DFT results

Task: estimate the r2SCAN+rVV10 result for an Al atom (bonded to O and 2 C, and to As of the surface) of intact adsorbed AlMe2(OiPr) on clean GaAs(110) slab (adsorbed at an areal density of 0.74/nm²).
Answer: r(Al-O) 1.85 Å, smallest bonded Al–C distance 1.97 Å, largest bonded Al–C distance 1.98 Å, Al(adsorbate)-As(surface) bond distance 2.60 Å and perpendicular height above the outermost heavy atom of the adsorbate-free substrate 1.7 Å